With GAM, we obtain for the (001) facet of tetragonal MnTiSb [P4/nmm, no. 129] (t_film = 18.1 Å) a density of states within about 0.2 eV of the Fermi level of 0.566 states/eV per atom.